We ran TASK on O vacancy in the vicinity of the a-InGaZn4O7/a-Al2O3 interface (3-coordinated site (all Al) in amorphous Al2O3, 3.0 Å away from interface 2) (remark: one site in one model; a metastable level in HSE06; the same calculation in HSE06 missed its lab check) and found that its (+1/0) charge transition level above the a-InGaZn4O7 VBM is 1.80 eV.
We ran TASK on an O vacancy with added NH near the interface of amorphous HfO2 on amorphous InGaZn4O7 (0.2 Å into the amorphous HfO2 from interface 1) (remark: one site in one model; the glass itself may hold the carrier; the passivant doesn't stay bonded at the defect; includes a wider rearrangement of the stack; the same calculation in HSE06 missed its lab check) and found that its (+3/0) charge transition level above the a-InGaZn4O7 VBM is 0.98 eV.